First-principles data

compound; space group; system; method; remark; smallest-magnitude principal value of the ⁹¹Zr hyperfine tensor [MHz]; intermediate-magnitude principal value of the ⁹¹Zr hyperfine tensor [MHz]; ⁹¹Zr hyperfine interaction tensor eigenvalue of greatest magnitude [MHz]
monoclinic ZrO2; P21/c; Ca on Zr's site, charge -1, spin 1/2, about C1 symmetry, nucleus: Zr with 7 O at 2.04 to 2.24 Å, 2.12 Å from the atom with the most spin; HSE06 hybrid DFT; "this charge is never the stable one; the isotropic part is numerically unsure by about 3 MHz; the isotropic part lacks core polarization"; 11.2; 12.0; 13.4